DFT results

α-quartz silica, Al dopant on a Si site (Al$_{\mathrm{Si}}$), net spin 1 μB at charge 0 and 0 μB at charge -1; HISS; offset ΔQ of the potential energy curve minima for charge states 0 and -1: 2.22 amu^½ Å; ΔR$_{max}$ between charge states 0 and -1: 0.17 Å
reaction Al(MeCp)(CH3)2* → Al(MeCp)(CH3)* + CH3* on Al/Sc-terminated Al3Sc(111); harmonic transition-state theory on r2SCAN+rVV10//rev-vdW-DF2 (remark: the same calculation in rev-vdW-DF2 missed its lab check on barriers); log10(k$_1$/s⁻¹), forward step, T = 200 °C: 7.5; log10(k$_1$/s⁻¹), forward step, T = 300 °C: 8.3; log10(k$_1$/s⁻¹), forward step, T = 400 °C: 8.9; log10 of the site-normalized backward rate constant in s⁻¹ at unit coverages, 300 °C: 8.2; log10 of the reactive sticking probability at 300 °C: 0.0
Rh(C$_2$H$_4$)(acac) adsorbed on the Rh(211) surface, acac: acetylacetonate; rev-vdW-DF2; shortest Rh(adsorbate)–Rh(surface) bond length: 2.56 Å; d(C_ads–Rh_surf), shortest: 2.18 Å; d(O_ads–Rh_surf), shortest: 2.14 Å; r$_{max}$(Rh–C), adsorbate-internal bonds: 2.19 Å; longest C-C bond length in the adsorbate: 1.51 Å; Rh–O bond length in the adsorbate: 2.17 Å
fluorinated silicate glass (SiOF) containing 7 at.% F (Si$_{36}$F$_8$O$_{68}$ cell), one HCl molecule; r2SCAN+rVV10 (remark: not checked against measurements; the glass is a bond-switching model); median E$_a$ for permeation (highest transition state on the easiest route through the glass vs. the free gas, n = 5 cells): 0.59 eV; zero-point-corrected permeation barrier (maximum along the most favorable pathway through the glass, referenced to the isolated gas-phase species, median of 5 simulation cells): 0.64 eV; migration barrier from the lowest-energy site to the highest saddle point on the most favorable path through the glass, median across 5 simulation cells: 1.01 eV; zero-point-corrected migration barrier (maximum along the most favorable pathway through the glass, referenced to the deepest site, median of 5 simulation cells): 1.03 eV
cluster of 4 Ag atoms on adsorbate-free Si(100) in the p(2×2) buckled-dimer reconstruction, lowest form found, unreacted with the surface; r2SCAN+rVV10 (remark: this method missed its lab check; may include a change of the surface itself); binding energy per atom relative to isolated adatoms (positive = bound): 0.12 eV; reaction energy for cluster(N) → cluster(N−1) + isolated adatom, all adsorbed: 0.13 eV
InGaZnO$_4$ in the R3m structure with 11.1% Si occupancy of the Zn positions (dopant density 1.4×10²¹ cm⁻³), crystal with Ga and Zn in separate layers, periodic array of neutral dopants, at the undoped r2SCAN lattice, no spin-orbit coupling; r²SCAN (remark: not checked against measurements); E$_F$ − E$_C$ (undoped host with the same number of electrons in jellium): 1.888 eV
Co–H bond cleavage on electron attachment to gas-phase CoH giving H⁻ and neutral Co; B2GP-PLYP-D3(BJ)//ωB97X-D3(BJ) (remark: not checked against measurements; spin-contaminated; an electronic state is unsure); minimum energy thermochemically required for the reaction at 0 K: 1.34 eV
wz-GaN with a cation-site B concentration of 16.7%, (0001) film at +3% biaxial strain, one quasi-random Ga40B8N48 cell; r2SCAN+rVV10; mean Bader charge on Ga atoms: 1.65 e; mean Bader charge on B atoms: 2.21 e; mean Bader charge on N atoms: -1.75 e
wurtzite GaN with Sc on 33.3% of the cation sites, (0001) film at 0% biaxial strain, one quasi-random Ga32Sc16N48 cell; r²SCAN (remark: the same calculation in r2SCAN+rVV10 missed its lab check); high-frequency dielectric constant perpendicular to the c axis: 5.73; electronic contribution-only relative permittivity ε$_∞$,33, 3 ∥ c: 5.91
wurtzite AlN with Er on 41.7% of the cation sites, stress-free, one quasi-random Al28Er20N48 cell; r2SCAN+rVV10; Al effective coordination number: 3.9; average bond length of Al: 1.926 Å; Er effective coordination number: 4.0; average bond length of Er: 2.212 Å; N effective coordination number: 3.4; average bond length of N: 1.992 Å
GeH$_2$ adsorbed on the hydroxylated α-Al$_2$O$_3$ (0001) surface (15.3 bridging OH nm⁻²), coverage 0.73 per nm², intact; r2SCAN+rVV10 (remark: not checked against measurements); E$_{ads}$ (negative for stable adsorption): -1.65 eV
monoclinic zirconium dioxide (P2$_1$/c, no. 14), complex of a H interstitial defect and a Cl dopant on an O site (H$_{\mathrm{i}}$–Cl$_{\mathrm{O}}$), charge 0, at a 3-fold site of O, C1 symmetry, local vibrational mode: the 3rd highest of 3; RPBE at r2SCAN's lattice; vibrational wavenumber in the harmonic approximation using a cell with 72 sites and a single k point: 879 cm^-1
electron-induced loss of a singly charged oxygen cation from gas-phase IrO$_2$ leaving neutral IrO and 2 free electrons; r2SCAN-D4//ωB97X-D3(BJ) (remark: not checked against measurements; includes a large, rough spin-orbit shift; a ground state's spin is unsure); minimum energy thermochemically required for the reaction at 0 K: 19.46 eV
Cu5/Co(0001), unreacted with the surface; RPBE (remark: the same calculation in r2SCAN+rVV10 missed its lab check); energy of the heaped or upright form less the flat-lying form: 0.49 eV
gas-phase dissociative electron attachment e⁻ + HtBu-amd → CH3C(NH)NC(CH3)3 + tBu⁻, parent molecule: N,N'-di-tert-butylacetamidine; B2GP-PLYP-D3(BJ)//ωB97X-D3(BJ) (remark: not checked against measurements); minimum energy thermochemically required for the reaction at 0 K: 3.47 eV
β-silicon nitride, Bi dopant on a Si site (Bi$_{\mathrm{Si}}$), net spin 1 μB at charge -2 and 0 μB at charge -3; DD-r2SCAN (remark: it has rearranged away from the named sites; such values missed their lab check); photon energy of vertical emission on electron capture at charge -2, if radiative: 0.18 eV; Franck-Condon photoionization energy for electron release from charge -3: 2.63 eV; vertical optical emission energy, defect to valence band, charge -3 before capture: 4.32 eV; vertical photoionization energy for hole emission from charge state -2: 6.77 eV
Pca2₁ Hf$_{0.5}$Zr$_{0.5}$O$_2$ with 3.12% Al on cation sites and 1.56% F on anion sites, stress-free, one quasi-random Zr16Hf15AlO63F cell; GGA-PBEsol (remark: not checked against measurements); lattice parameter a: 5.247 Å; lattice parameter b: 5.024 Å; cell parameter c: 5.054 Å
monolayer of GeSe isostructural with SnS, at -2% strain along the armchair axis with the other axis held, relaxed from a polar start; GGA-PBEsol (remark: not checked against measurements); valence band maximum with respect to the top-surface vacuum level: -4.202 eV; vacuum-aligned CBM (top-side vacuum reference): -3.426 eV
one platinum atom on an unsupported GaSe monolayer with one selenium vacancy on the upper side; r2SCAN+rVV10 (remark: this method missed its lab check); depth of the deepest binding site below the free-atom energy (positive if bound): 7.48 eV; most favorable site energy measured from bulk platinum: -1.37 eV
Σ9 (111)/(-1-15)[1-10] asymmetric tilt grain boundary in diamond-cubic C; HSE (remark: from thin grains and few k-points, so it can be tenths of an eV off; the two grains' band edges are offset, which narrows the gap; the boundary was relaxed in a higher electronic state); theoretical band gap E$_g$: 2.59 eV; highest occupied level relative to the bulk valence band maximum: 0.02 eV; E$_{LUL}$ − E$_{CBM}$,bulk: -2.67 eV
bare Cu(111), ordered monolayer of the phosphonic acid C10H6F17O3P (R-PO(OH)2 → RPO3* + H2, R = 1H,1H,2H,2H-perfluorodecyl), 3.64 molecules per nm², 2 per cell; BEEF-vdW on rev-vdW-DF2 geometries (remark: this kind of calculation missed its lab check; such changes were mostly too negative); change in work function after coating (Δφ): 1.50 eV
Mo(110) surface with a 1/2 ML (2×1) oxygen overlayer in threefold sites, F atom (bonded to H, and to Mo of the surface; donating an H bond to O) of intact adsorbed HF, coverage 0.89 per nm²; PBEsol ΔSCF on r2SCAN+rVV10 geometries (remark: not checked against measurements; at best metastable, as a reacted form is lower); F 1s binding energy plus the adsorbate-free surface's work function minus the 1s binding energy of F bonded to H in gaseous HF: -3.19 eV
gas-phase ion-pair formation e⁻ + Mg(vinyl)Cl → MgCl⁻ + C2H3⁺ + e⁻; CCSD(T)//ωB97X-D3(BJ) (remark: not checked against measurements); minimum energy thermochemically required for the reaction at 0 K: 10.11 eV
amorphous InGaZnO$_4$, O atom (bonded to 1 In and 3 Zn; 3.28 Å from the defect) at an O vacancy holding one H (charge +1; as H on metal; the missing O was bonded to 3 In and 1 Zn; nearest metals Zn at 1.8 Å, In at 2.1 Å, In at 2.4 Å, In at 2.5 Å and Ga at 3.6 Å); r²SCAN (remark: not checked against measurements; a learned potential made the glass; without the cell's charged background, about 0.2 eV higher per unit of positive charge; with the core hole its sign may differ); O 1s binding energy shift without final-state effects, relative to the O average in the defect-free film: -0.08 eV; O 1s binding energy shift without final-state effects, relative to the same atom in the absence of the defect: 0.03 eV